Calculations on an O vacancy near the interface of monoclinic ZrO2(001) on amorphous SiO2 (4.6 Å into the amorphous SiO2 from interface 2, at a site bonded to 2 Si) with HSE06 (remark: one site in one model; a metastable level; not converged with the cell's size; this method missed its lab check) yield an ε_vert(+2→+1) − E_VBM(monoclinic ZrO₂) of 5.34 eV, an E(q = +1, geometry of q = +2) − E(q = +1, relaxed geometry) of 2.25 eV, an ε_vert(+1→+2) − E_VBM(monoclinic ZrO₂) of 0.78 eV, an E(q = +2, geometry of q = +1) − E(q = +2, relaxed geometry) of 2.31 eV and a configuration coordinate displacement ΔQ for the +2/+1 transition of 4.1 amu^½ Å.